Simulation summary

r²SCAN+rVV10 gives CaLaBi (space group I4/mmm, No. 139) a calculated density of 6.47 g/cm3, an energy relative to competing phases of 13 meV/atom, a cohesion energy of 3.92 eV per atom and a Fermi-level density of states of 0.54 per eV per atom. r2SCAN gives skutterudite Sn3Ir2Se3 a calculated density of 8.84 g/cm3, an energy relative to competing phases of -70 meV/atom and a cohesion energy of 4.46 eV per atom. As measured, it has a density of 9.054 g/cm³ (rhombohedral, calculated from X-ray cell). r2SCAN gives LuPt2Ga2 (space group I4/mmm, No. 139) a calculated density of 12.99 g/cm3, an energy relative to competing phases of 89 meV/atom, a cohesion energy of 5.23 eV per atom and a Fermi-level density of states of 0.49 per eV per atom. r2SCAN predicts that YMg2Ni (space group Cmcm, No. 63) has a calculated density of 3.76 g/cm3, an energy relative to competing phases of -3 meV/atom, a cohesion energy of 3.27 eV per atom and a Fermi-level density of states of 0.50 per eV per atom.